Formula & Space group & Case & Theory & Remark & Result & lab value \\
\hline
Sn$_{2}$GeO$_{6}$ & P4$_{2}$/mnm & - & r2SCAN+rVV10 & - & mean atomic volume 11.0 Å3/atom & - \\
LiZnP (lithium zinc phosphide) & F$\bar{4}$3m & - & the study of doping limits (r2SCAN, against HSE06's band edges) & - & n-type doping limit below the CBM 0.66 eV; p-type pinning energy relative to the VBM -0.29 eV; minimum of the electron and hole doping limits -0.29 eV & - \\
Na$_{2}$Pt$_{3}$B & P4$_{3}$32 & spin polarization neglected & r²SCAN & - & mean atomic volume 14.4 Å3/atom & - \\
(10$\bar{1}$0) TaV$_{2}$C surface & P6$_{3}$/mmc & - & r²SCAN & - & work function φ 4.56 eV & - \\
LiCuMnO$_{4}$ & Imma & - & r²SCAN & - & theoretical density 4.64 g/cm3; ΔE vs. competing phases -4 meV atom⁻¹; cohesive energy (E$_{coh}$) 4.50 eV/atom & - \\
Nb$_{3}$B$_{4}$ & Immm & - & GGA-PBEsol & - & theoretical density 7.42 g/cm3; ΔE vs. competing phases -5 meV atom⁻¹; DOS at the Fermi level 0.29 per eV per atom & density = 7.28 g/cm³ (orthorhombic, theoretical density) \\
(10$\bar{1}$1) SnTe$_{5}$ surface & P$\bar{3}$m1 & - & r2SCAN+rVV10 & - & surface energy σ 0.40 J/m^2 & - \\
MnAl$_{4}$ & I4/m & - & r2SCAN, from the Fermi surface & - & direction-averaged plasma frequency 3.92 eV & - \\
CuAlSnSe4 & I-4 & - & the study of doping limits (r2SCAN, against HSE06's band edges) & - & n-type doping limit below the CBM 0.52 eV; p-type pinning energy relative to the VBM 0.36 eV & - \\
Cd$_{16}$Be$_{7}$MoO$_{24}$ & Pm & - & r²SCAN & - & theoretical density 6.45 g/cm3; ΔE vs. competing phases 139 meV atom⁻¹; cohesive energy (E$_{coh}$) 4.10 eV/atom; DOS at the Fermi level 0.05 per eV per atom & - \\
rutile stannic oxide & - & - & HSEsol & - & net magnetization 0.00 Bohr magnetons per atom & - \\
Li$_{12}$Mo$_{5}$O$_{17}$ & P$\bar{1}$ & - & HSE & - & calculated electronic band gap 1.08 eV & - \\
Zn5TeS4 & R3m & (11-20) surface & r2SCAN+rVV10 & - & E$_{vac}$ − E$_{VBM}$ 5.39 eV & - \\
TcFe$_{4}$ & Fmmm & - & r²SCAN & - & formation energy 0.03 eV/atom & - \\
(014) Mn$_{4}$Pt$_{10}$ZnGe surface & P2/m & - & r²SCAN & - & surface energy σ 1.60 J/m^2 & - \\
Ba4Ir3O10 & P21/c & - & r²SCAN & - & elongation of the equilibrium crystal shape 1.06; equilibrium crystal shape (ECS) flatness 1.19; surface area fraction of the dominant form on the equilibrium crystal shape 24 %; ⟨γ⟩_Wulff 0.808 J/m^2; 5 nm particle formation energy -1.872 eV/atom; Wulff shape sphericity Ψ 0.92 & - \\
Mg$_{3}$HgSe$_{4}$ & P$\bar{4}$3m & - & r²SCAN & - & net magnetization 0.00 Bohr magnetons per atom & - \\
(10$\bar{1}$0) Zr$_{6}$PtBi$_{2}$ surface & P$\bar{6}$2m & - & the study of a molecule's splitting in DFT (r2SCAN, on a path from the gas that only a learned potential relaxed) & on (10−10) & dissociative adsorption barrier of gas-phase H$_{2}$S (r2SCAN) 0.00 eV & - \\
BaRuO$_{4}$ & P2$_{1}$/c & - & HSE & - & calculated E$_{g}$ (direct) 2.50 eV; calculated E$_{g}$^SOC 2.49 eV & - \\
V$_{3}$Mn$_{3}$Si$_{2}$ & R3m & - & r²SCAN & - & ⟨γ⟩_Wulff 2.201 J/m^2; equilibrium crystal shape (ECS) flatness 1; elongation of the equilibrium crystal shape 1; Wulff shape sphericity Ψ 0.95; 5 nm particle formation energy -0.190 eV/atom & - \\
Rb$_{24}$SrCd$_{7}$I$_{40}$ & I$\bar{4}$m2 & - & HSEsol & - & calculated electronic band gap 3.56 eV & - \\
(201) RaTaO$_{2}$N surface & P4/mmm & - & HSE06, as a correction to r2SCAN+rVV10 & about 0.9 eV more on a face of like energy & ionisation potential at the HSE06 level 4.22 eV; HSE06 electron affinity of the most stable surface 2.86 eV & - \\
Y2Cd & I4/mmm & - & r2SCAN+rVV10 & - & theoretical density 5.67 g/cm3; ΔE vs. competing phases 28 meV atom⁻¹; cohesive energy (E$_{coh}$) 3.59 eV/atom; DOS at the Fermi level 0.68 per eV per atom & - \\
Sr$_{2}$Si$_{3}$ & P2$_{1}$/m & - & r²SCAN & - & bulk modulus B 49 GPa & - \\